DFT results

Calculations on VTiCa2O6 [P4/mmm, no. 123] with PET-OMat-S (machine-learned potential) yield a lowest ω_opt(Γ) (< 0 if imaginary) of -96.28 cm⁻¹.